Calculated properties

Calculations on an O atom (bonded to 1 In and 2 Ga; 3.66 Å from the defect) at an O vacancy (charge 0; the missing O was bonded to 1 In, 1 Ga and 1 Zn; nearest metals Ga at 1.8 Å, In at 2.1 Å, Zn at 2.4 Å, Ga at 2.8 Å and Ga at 3.2 Å) in amorphous InGaZnO4 with HSE06 on r2SCAN geometries (remark: such values missed their lab check; a learned potential made the glass; it may ionize in a larger cell) yield a NQCC C_Q for ¹⁷O of 4.47 MHz.